{"formula": "In₂O₃ (001)", "sg": "C2/c", "case": "film thickness 7.9 Å", "xc": "r²SCAN", "IP [eV]": 6.59, "experiment": "In2O3 (Ia-3): ionisation energy 8.15 eV"}